- HfO2(-111) (monoclinic, hydroxylated, 2.3 terminal OH nm⁻² + 2.3 bridging OH nm⁻²), surface Hf atom (bonded to 6 O, and to F of the adsorbate; 1.9 Å below the adsorbate-free surface's top heavy atom; one of 2 alike) beside intact adsorbed octafluorocyclobutane, coverage 0.76 per nm²: HSE06 ΔSCF on r2SCAN+rVV10 geometries (remark: its lab check passed, but had no case like this; less sure for a transition metal in a compound) EB(Hf 4f7/2) − EB(substrate Hf 4f7/2) 0.22 eV